Ba2OTe(001) on GaAs(100) was studied in r2SCAN+rVV10, where its work of separation equals 0.504 J/m², its shortest distance across equals 2.68 Å and its interface dipole equals -1.34 eV.
Mo3Te4(10-11) on AlN(11-20) was studied in r2SCAN+rVV10 (remark: this method failed a lab check: work of separation), where its work of separation equals 0.856 J/m².
Pb(111) on Mg2NF(001) was studied in r2SCAN+rVV10 (remark: this method failed a lab check: work of separation), where its work of separation equals 0.665 J/m².
K(110) on Ti2GaN(10-10) was studied in r2SCAN+rVV10, where its work of separation equals 0.633 J/m², its shortest distance across equals 3.39 Å and its contact potential equals -1.59 eV.
Within r2SCAN+rVV10, Mo5Si3(110) on ZrH2(101), lattice match 4 is found to have a work of separation of 2.98 J/m², a shortest distance across of 1.90 Å and a contact potential of 0.772 eV.
Within r2SCAN+rVV10, MoC(10-10) on AlAs(110) (remark: this method failed a lab check: work of separation) is found to have a work of separation of 2.01 J/m².
Within r2SCAN+rVV10, SrSb2O6(10-12) on cubic ZrO2(110) is found to have a work of separation of 2.19 J/m², a shortest distance across of 1.97 Å and an interface dipole of 1.35 eV.
NiFe2O4(011) [spinel (111)] on WSe2(0001) was studied in r2SCAN+rVV10, where its work of separation equals 0.376 J/m², its shortest distance across equals 3.11 Å and its interface dipole equals 0.907 eV.
P4/nmm PrOCl(001) on Fd-3m Ge(110), fit 3 was studied in r2SCAN+rVV10, where its work of separation equals 0.209 J/m², its shortest distance across equals 3.05 Å and its interface dipole equals 0.126 eV.
Within r2SCAN+rVV10, Ca2SiO4(010) on ZnO(11-20), lattice match 2 is found to have a work of separation of 1.28 J/m², a shortest distance across of 1.86 Å and an interface dipole of -0.916 eV.
MoP2(010) on AgCu2PS4(110) was studied in r2SCAN+rVV10 (remark: this method failed a lab check: work of separation), where its work of separation equals 0.474 J/m².
Within r2SCAN+rVV10, Pnma Sr2Si(001) on P4/nmm PrSF(001) is found to have a work of separation of 0.758 J/m², a shortest distance across of 2.86 Å and an interface dipole of -1.76 eV.